When the reaction O-H* + acetone → O-(acetone·H)* on a-HfO2 (6.7 OH/nm²) (1.19 nm² cell, gas at 10 Pa) is calculated with transition-state theory on ωB97M-V//r2SCAN+rVV10 (remark: r2SCAN+rVV10 missed its lab check on sticking probabilities; a lower path may exist; includes a surface proton's move; one patch of a glass that a learned potential made; the product can fall back, so it assumes a further step that takes 1 s; with estimated vibrations), the log10 of the net turnover frequency in s⁻¹ at 150 °C, neglecting competing reactions is -10.9, the log10 of the net turnover frequency in s⁻¹ at 250 °C, neglecting competing reactions is -11.7, the log10 of the net turnover frequency in s⁻¹ at 350 °C, neglecting competing reactions is -12.3 and the log10 of the net turnover frequency in s⁻¹ at 450 °C, neglecting competing reactions is -12.7.
We ran transition-state theory on r2SCAN+rVV10 on the reaction HfCp(NMe2)3 → C11H22HfN3* + H* (by C-H scission; HfCp(NMe2)3 = (cyclopentadienyl)tris(dimethylamido)hafnium) at a full inhibitor layer of butyl(dimethylamino)dimethylsilane (bound by SiMe2(nBu)(NMe2) → SiC8H20N* + ½ H2; 1.9 per nm²) on bare Ru(0001) slab (1.57 nm² cell, gas at 10 Pa) (remark: not checked against measurements; a product has no bond to the surface, and might desorb; assumes that the H is carried off; the inhibitors move aside, over an unknown barrier; with estimated vibrations) and found that its log10 of the net turnover frequency in s⁻¹ at 150 °C, neglecting competing reactions is -12.3, its log10 of the net turnover frequency in s⁻¹ at 250 °C, neglecting competing reactions is -11.3 and its log10 of the net turnover frequency in s⁻¹ at 350 °C, neglecting competing reactions is -10.6.
We ran transition-state theory on r2SCAN+rVV10 on the reaction CCTBA → Co2(CO)5(C6H10)* + CO (CCTBA = dicobalt hexacarbonyl tert-butylacetylene) at a full inhibitor layer of (dimethylamino)trimethylsilane (bound by SiMe3(NMe2) + H* → SiC3H9* + C2H7N; 0.7 per nm²) on SiOCH, modeled as methylated amorphous SiO2 with 2.8 Si-CH3 and 1.4 OH per nm² (1.45 nm² cell, gas at 10 Pa) (remark: not checked against measurements; one patch of a glass that a learned potential made; the slab may have a lower form; with estimated vibrations) and found that its log10 of the net turnover frequency in s⁻¹ at 150 °C, neglecting competing reactions is -23.6, its log10 of the net turnover frequency in s⁻¹ at 250 °C, neglecting competing reactions is -19.8 and its log10 of the net turnover frequency in s⁻¹ at 350 °C, neglecting competing reactions is -17.2.
We ran transition-state theory on optB88-vdW//r2SCAN+rVV10 on the reaction MoO2Cl2 → MoO2Cl* + Cl* at a full inhibitor layer of benzaldehyde (bound by benzaldehyde → benzaldehyde*; 2.2 per nm²), less one molecule per cell, on clean TiN(100) surface (1.78 nm² cell, gas at 10 Pa) (remark: not checked against measurements; the product can fall back, so it assumes a further step that takes 1 s; with estimated vibrations) and found that its log10 of the net turnover frequency in s⁻¹ at 250 °C, neglecting competing reactions is -7.6, its log10 of the net turnover frequency in s⁻¹ at 400 °C, neglecting competing reactions is -5.6 and its log10 of the net turnover frequency in s⁻¹ at 550 °C, neglecting competing reactions is -4.4.
We ran transition-state theory on optB88-vdW//r2SCAN+rVV10 on the reaction [C4H9S]* + MoCp2H2 → H* + [C4H9S]MoH(C5H5)2 (MoCp2H2 = bis(cyclopentadienyl)dihydridomolybdenum) at a full inhibitor layer of butanethiol (bound by BuSH → C4H9S* + ½ H2; 6.1 per nm²) on bare W(110) slab (1.48 nm² cell, gas at 10 Pa) (remark: not checked against measurements; from a constrained structure, not a true saddle; the final products' energy is unknown; with estimated vibrations) and found that its log10 of the net turnover frequency in s⁻¹ at 150 °C, neglecting competing reactions is -74.1, its log10 of the net turnover frequency in s⁻¹ at 250 °C, neglecting competing reactions is -60.1 and its log10 of the net turnover frequency in s⁻¹ at 350 °C, neglecting competing reactions is -50.6.